Relaxed structures from a DFT study of NbBr5 adsorbed on Si-terminated NbSi2(10-12) precovered with 6.5 Br per nm²

They can include metastable forms and reference structures, such as a clean host or a free molecule. Learned potentials proposed many of the starting structures, and made any amorphous part.

A slab (Br15Nb28Si60), relaxed in rev-vdW-DF2 with the first 45 atoms held:
103
Lattice="14.3393 0 0 -4.658 10.7008 0 0 0 27.5" pbc="T T F"
Si 10.837 1.617 6
Si 6.56 2.243 6.037
Si -0.275 5.184 6
Si 9.787 5.81 6.037
Si 2.952 8.751 6
Si -1.325 9.377 6.037
Si 13.782 0.504 6.487
Si 2.67 4.071 6.487
Si 5.897 7.638 6.487
Nb 8.364 0.541 6.881
Si 4.105 1.081 6.863
Nb 11.592 4.108 6.881
Si 7.332 4.648 6.863
Nb 0.479 7.674 6.881
Si 10.559 8.215 6.863
Nb 0.284 2.986 7.313
Nb 3.511 6.553 7.313
Nb 6.738 10.12 7.313
Nb 1.702 0.082 7.744
Nb 4.929 3.648 7.744
Nb 8.156 7.215 7.744
Si 9.119 3.031 7.763
Si -1.993 6.598 7.763
Si 1.234 10.165 7.763
Si 12.238 1.901 8.138
Si 1.126 5.468 8.138
Si 4.353 9.035 8.138
Si 6.803 2.023 8.588
Si 2.526 2.649 8.626
Si 10.03 5.59 8.588
Si 5.753 6.216 8.626
Si -1.082 9.157 8.588
Si 8.981 9.783 8.626
Si 9.748 0.911 9.076
Si -1.364 4.478 9.076
Si 1.863 8.045 9.076
Nb 4.331 0.947 9.47
Si 0.071 1.487 9.451
Nb 7.558 4.514 9.47
Si 3.298 5.054 9.451
Nb 10.785 8.081 9.47
Si 6.525 8.621 9.451
Nb 10.589 3.393 9.901
Nb -0.523 6.96 9.901
Nb 2.704 10.526 9.901
Nb 12.008 0.492 10.271
Si 5.077 3.423 10.326
Nb 0.898 4.08 10.341
Si 8.322 7.003 10.323
Nb 4.13 7.63 10.289
Si -2.804 10.582 10.35
Si 8.208 2.301 10.704
Si 11.39 5.873 10.685
Si 0.337 9.41 10.72
Si 1.755 6.685 11.12
Si 4.959 10.202 11.136
Si 12.848 3.071 11.201
Si 5.959 5.985 11.205
Si 9.171 9.566 11.241
Si 2.67 2.42 11.269
Si 8.933 4.894 11.743
Si 5.739 1.314 11.751
Si -2.145 8.452 11.775
Nb 0.236 1.38 12.037
Nb 3.567 4.996 11.964
Si -0.82 5.412 12.016
Nb 6.736 8.523 11.986
Si 2.604 8.991 12.107
Si 10.427 1.833 12.159
Nb 3.388 0.182 12.439
Nb 6.572 3.785 12.423
Nb 9.802 7.356 12.433
Nb 8.007 0.79 12.837
Nb 11.163 4.383 12.825
Si 12.207 0.206 12.869
Si 4.447 7.52 12.879
Nb 0.168 7.866 12.871
Si 1.269 4.913 12.985
Si 4.234 2.775 13.092
Si 7.427 6.34 13.131
Si -3.646 9.912 13.15
Si 8.851 3.118 13.502
Si -2.225 6.659 13.518
Si 1.057 10.195 13.496
Si 12.486 2.383 13.836
Si 5.253 9.918 13.752
Si 2.41 6.836 13.953
Br 0.677 2.965 14.359
Br 3.559 1.438 14.944
Br 6.407 5.144 14.903
Br 9.745 8.643 14.916
Br 6.922 0.316 15.339
Br 9.895 4.196 15.302
Br -1.014 7.479 15.346
Br 5.596 9.236 15.914
Br 12.349 1.626 16.016
Br 2.756 6.383 16.146
Br -3.197 10.65 17.664
Br 5.179 2.837 18.02
Br 1.773 3.305 18.151
Br 0.127 10.123 18.23
Nb 3.266 1.37 18.61
Br 3.103 1.291 21

A slab (Br15Nb28Si60), relaxed in rev-vdW-DF2 with the first 45 atoms held:
103
Lattice="14.3393 0 0 -4.658 10.7008 0 0 0 27.5" pbc="T T F"
Si 10.837 1.617 6
Si 6.56 2.243 6.037
Si -0.275 5.184 6
Si 9.787 5.81 6.037
Si 2.952 8.751 6
Si -1.325 9.377 6.037
Si 13.782 0.504 6.487
Si 2.67 4.071 6.487
Si 5.897 7.638 6.487
Nb 8.364 0.541 6.881
Si 4.105 1.081 6.863
Nb 11.592 4.108 6.881
Si 7.332 4.648 6.863
Nb 0.479 7.674 6.881
Si 10.559 8.215 6.863
Nb 0.284 2.986 7.313
Nb 3.511 6.553 7.313
Nb 6.738 10.12 7.313
Nb 1.702 0.082 7.744
Nb 4.929 3.648 7.744
Nb 8.156 7.215 7.744
Si 9.119 3.031 7.763
Si -1.993 6.598 7.763
Si 1.234 10.165 7.763
Si 12.238 1.901 8.138
Si 1.126 5.468 8.138
Si 4.353 9.035 8.138
Si 6.803 2.023 8.588
Si 2.526 2.649 8.626
Si 10.03 5.59 8.588
Si 5.753 6.216 8.626
Si -1.082 9.157 8.588
Si 8.981 9.783 8.626
Si 9.748 0.911 9.076
Si -1.364 4.478 9.076
Si 1.863 8.045 9.076
Nb 4.331 0.947 9.47
Si 0.071 1.487 9.451
Nb 7.558 4.514 9.47
Si 3.298 5.054 9.451
Nb 10.785 8.081 9.47
Si 6.525 8.621 9.451
Nb 10.589 3.393 9.901
Nb -0.523 6.96 9.901
Nb 2.704 10.526 9.901
Nb 0.895 4.059 10.335
Si 8.32 7.011 10.337
Nb 4.122 7.629 10.323
Si -2.804 10.556 10.339
Nb 12.001 0.508 10.397
Si 5.12 3.444 10.351
Si 8.191 2.282 10.697
Si 11.405 5.85 10.695
Si 0.327 9.425 10.691
Si 9.293 9.562 11.019
Si 5.994 5.978 11.137
Si 1.741 6.645 11.132
Si 2.628 2.343 11.185
Si 12.863 3.12 11.196
Si 4.937 10.166 11.321
Si 5.737 1.267 11.676
Si 8.999 4.925 11.691
Si -2.181 8.472 11.678
Nb 0.265 1.297 12.028
Si 10.257 1.768 12.014
Si -0.778 5.449 12.041
Nb 6.718 8.436 12.042
Nb 3.58 5.005 12.098
Si 2.49 9.118 12.121
Nb 3.374 0.151 12.425
Nb 9.744 7.426 12.498
Nb 6.545 3.752 12.583
Nb 0.067 7.915 12.788
Nb 7.925 0.948 12.914
Nb 11.242 4.399 12.915
Si 1.233 4.491 12.918
Si 4.127 7.608 12.947
Si 4.15 2.627 12.981
Si 12.321 1.786 13.103
Si 7.459 6.284 13.2
Si 8.418 9.983 13.246
Si -2.295 6.767 13.453
Si -3.524 9.794 13.48
Si 8.89 3.401 13.635
Si 1.018 10.139 13.726
Si 2.081 6.635 13.853
Br 0.563 2.788 14.364
Br 5.045 5.094 14.414
Si 5.815 8.543 14.377
Br 6.488 2.147 14.806
Br 3.378 1.443 14.864
Nb 10.649 2.017 15.035
Br 8.954 6.867 15.053
Br 4.426 10.583 15.082
Br -1.021 7.424 15.248
Br 12.083 4.223 15.418
Br 12.451 0.021 15.567
Br -3.392 9.796 15.809
Br 1.261 9.807 16.015
Br 8.856 3.737 16.087
Br 2.248 6.066 16.071
Br 5.753 7.777 16.494
Br 10.874 1.732 17.627

A slab (Br15Nb28Si60), relaxed in rev-vdW-DF2 with the first 45 atoms held:
103
Lattice="14.3393 0 0 -4.658 10.7008 0 0 0 27.5" pbc="T T F"
Si 10.837 1.617 6
Si 6.56 2.243 6.037
Si -0.275 5.184 6
Si 9.787 5.81 6.037
Si 2.952 8.751 6
Si -1.325 9.377 6.037
Si 13.782 0.504 6.487
Si 2.67 4.071 6.487
Si 5.897 7.638 6.487
Nb 8.364 0.541 6.881
Si 4.105 1.081 6.863
Nb 11.592 4.108 6.881
Si 7.332 4.648 6.863
Nb 0.479 7.674 6.881
Si 10.559 8.215 6.863
Nb 0.284 2.986 7.313
Nb 3.511 6.553 7.313
Nb 6.738 10.12 7.313
Nb 1.702 0.082 7.744
Nb 4.929 3.648 7.744
Nb 8.156 7.215 7.744
Si 9.119 3.031 7.763
Si -1.993 6.598 7.763
Si 1.234 10.165 7.763
Si 12.238 1.901 8.138
Si 1.126 5.468 8.138
Si 4.353 9.035 8.138
Si 6.803 2.023 8.588
Si 2.526 2.649 8.626
Si 10.03 5.59 8.588
Si 5.753 6.216 8.626
Si -1.082 9.157 8.588
Si 8.981 9.783 8.626
Si 9.748 0.911 9.076
Si -1.364 4.478 9.076
Si 1.863 8.045 9.076
Nb 4.331 0.947 9.47
Si 0.071 1.487 9.451
Nb 7.558 4.514 9.47
Si 3.298 5.054 9.451
Nb 10.785 8.081 9.47
Si 6.525 8.621 9.451
Nb 10.589 3.393 9.901
Nb -0.523 6.96 9.901
Nb 2.704 10.526 9.901
Nb 12.008 0.492 10.271
Si 5.077 3.423 10.326
Nb 0.898 4.08 10.341
Si 8.322 7.003 10.323
Nb 4.13 7.629 10.289
Si -2.804 10.582 10.35
Si 8.208 2.301 10.704
Si 11.391 5.873 10.685
Si 0.337 9.41 10.72
Si 1.755 6.684 11.119
Si 4.959 10.202 11.136
Si 12.848 3.071 11.201
Si 5.959 5.985 11.205
Si 9.17 9.566 11.241
Si 2.671 2.42 11.269
Si 8.934 4.894 11.743
Si 5.739 1.314 11.751
Si -2.145 8.452 11.775
Nb 0.237 1.38 12.037
Nb 3.567 4.996 11.964
Si -0.82 5.412 12.017
Nb 6.736 8.523 11.986
Si 2.604 8.991 12.107
Si 10.427 1.833 12.159
Nb 3.389 0.182 12.438
Nb 6.572 3.785 12.423
Nb 9.802 7.356 12.433
Nb 8.007 0.79 12.837
Nb 11.163 4.383 12.825
Si 12.207 0.207 12.869
Si 4.448 7.52 12.879
Nb 0.168 7.866 12.871
Si 1.269 4.913 12.985
Si 4.234 2.775 13.093
Si 7.427 6.34 13.131
Si -3.646 9.912 13.149
Si 8.851 3.118 13.502
Si -2.225 6.659 13.518
Si 1.057 10.194 13.496
Si 12.486 2.383 13.837
Si 5.254 9.918 13.752
Si 2.41 6.837 13.952
Br 0.679 2.965 14.36
Br 3.56 1.435 14.944
Br 6.407 5.144 14.903
Br 9.745 8.643 14.916
Br 6.924 0.314 15.339
Br 9.895 4.196 15.302
Br -1.013 7.478 15.345
Br 5.597 9.236 15.913
Br 12.35 1.628 16.017
Br 2.757 6.386 16.145
Br -3.197 10.655 17.663
Br 5.198 2.817 18.013
Br 1.796 3.307 18.151
Br 0.124 10.104 18.224
Nb 3.277 1.362 18.605
Br 3.121 1.284 20.996

A slab (Br15Nb28Si60), relaxed in rev-vdW-DF2 with the first 45 atoms held:
103
Lattice="14.3393 0 0 -4.658 10.7008 0 0 0 27.5" pbc="T T F"
Si 10.837 1.617 6
Si 6.56 2.243 6.037
Si -0.275 5.184 6
Si 9.787 5.81 6.037
Si 2.952 8.751 6
Si -1.325 9.377 6.037
Si 13.782 0.504 6.487
Si 2.67 4.071 6.487
Si 5.897 7.638 6.487
Nb 8.364 0.541 6.881
Si 4.105 1.081 6.863
Nb 11.592 4.108 6.881
Si 7.332 4.648 6.863
Nb 0.479 7.674 6.881
Si 10.559 8.215 6.863
Nb 0.284 2.986 7.313
Nb 3.511 6.553 7.313
Nb 6.738 10.12 7.313
Nb 1.702 0.082 7.744
Nb 4.929 3.648 7.744
Nb 8.156 7.215 7.744
Si 9.119 3.031 7.763
Si -1.993 6.598 7.763
Si 1.234 10.165 7.763
Si 12.238 1.901 8.138
Si 1.126 5.468 8.138
Si 4.353 9.035 8.138
Si 6.803 2.023 8.588
Si 2.526 2.649 8.626
Si 10.03 5.59 8.588
Si 5.753 6.216 8.626
Si -1.082 9.157 8.588
Si 8.981 9.783 8.626
Si 9.748 0.911 9.076
Si -1.364 4.478 9.076
Si 1.863 8.045 9.076
Nb 4.331 0.947 9.47
Si 0.071 1.487 9.451
Nb 7.558 4.514 9.47
Si 3.298 5.054 9.451
Nb 10.785 8.081 9.47
Si 6.525 8.621 9.451
Nb 10.589 3.393 9.901
Nb -0.523 6.96 9.901
Nb 2.704 10.526 9.901
Nb 12.008 0.492 10.27
Si 5.076 3.423 10.325
Nb 0.899 4.078 10.34
Si 8.322 7.003 10.323
Nb 4.13 7.629 10.29
Si -2.803 10.584 10.351
Si 8.207 2.3 10.704
Si 11.391 5.873 10.683
Si 0.336 9.412 10.72
Si 1.756 6.683 11.119
Si 4.958 10.201 11.137
Si 12.847 3.071 11.199
Si 5.959 5.985 11.205
Si 9.173 9.568 11.241
Si 2.674 2.42 11.272
Si 8.933 4.894 11.741
Si 5.737 1.316 11.754
Si -2.145 8.455 11.775
Nb 0.237 1.381 12.037
Nb 3.568 4.993 11.964
Si -0.82 5.41 12.014
Nb 6.736 8.523 11.986
Si 2.603 8.991 12.107
Si 10.426 1.832 12.158
Nb 3.389 0.184 12.446
Nb 6.571 3.786 12.423
Nb 9.802 7.358 12.433
Nb 8.007 0.789 12.84
Nb 11.162 4.383 12.82
Si 12.208 0.205 12.868
Si 4.445 7.519 12.881
Nb 0.169 7.863 12.869
Si 1.267 4.898 12.979
Si 4.233 2.77 13.103
Si 7.428 6.34 13.129
Si -3.643 9.915 13.152
Si 8.851 3.12 13.501
Si -2.227 6.655 13.51
Si 1.056 10.193 13.498
Si 12.481 2.381 13.83
Si 5.253 9.913 13.751
Si 2.406 6.82 13.948
Br 0.678 2.962 14.366
Br 6.406 5.147 14.903
Br 9.755 8.652 14.913
Br 3.581 1.457 14.966
Br 6.934 0.307 15.347
Br 9.895 4.209 15.298
Br -1.001 7.441 15.334
Br 5.599 9.225 15.912
Br 12.325 1.628 16.008
Br 2.726 6.343 16.146
Br 1.337 0.156 17.611
Br -0.032 9.845 18.091
Br 10.731 7.442 18.297
Nb -2.168 9.238 19.144
Br -0.957 7.582 20.552
Br -2.909 10.48 21.092
